Calculated properties

Compound & Symmetry & Case & experimental value & Theory & Remark & Result \\
\hline
1T-chromium ditelluride & P3̄m1 & 2D slab, 4-layer & - & DFT (LDA) & - & net magnetic moment μ 0.8 μ_B/atom \\
B2 FeCo & - & - & a = 2.856 Å (wairauite), density 8.2 g/cm³ (wairauite) & DFT-PBEsol & - & lattice parameter along the a axis 2.799 angstrom; ρ 8.691 g cm⁻³; average distance from each atom to its closest neighbor 2.424 angstrom; smallest interatomic separation 2.424 angstrom \\
TiSi2-type titanium digermanide & - & (001) surface plane, d_slab = 13.2 Å & - & DFT-PBEsol & doubtful: it includes the strain energy of another functional's geometry & surface energy 1.8 J/m² \\
ZrTi₂N₃ & Immm & (001) surface plane, d_slab = 4.6 Å & - & DFT (LDA) & doubtful: it includes the strain energy of another functional's geometry & surface energy 3.4 J/m² \\
FeCoNi₂B₂ & Fmm2 & - & - & DFT-PBE & - & E_form -0.2 eV/atom \\
GeSb₂SeTe₃ & - & Se_{Sb}⁰ defect (site 1 of 2) in a sheet, 28-atom supercell & - & DFT (LDA) & doubtful & total spin moment per cell 0.000 μ_B; maximum site-projected spin moment 0.000 μ_B \\
half-Heusler LiZnAs & F-43m & - & band gap 1.5 eV (direct) & PBE+D3(BJ) & - & calculated energy gap 0.8 eV \\
Sn₄S₅Se₃ & P3m1 & Al_{Sn} defect (site 2 of 4), substituted fraction x = 1/12 & - & PBE+D3(BJ) & - & substitution energy -0.5 eV \\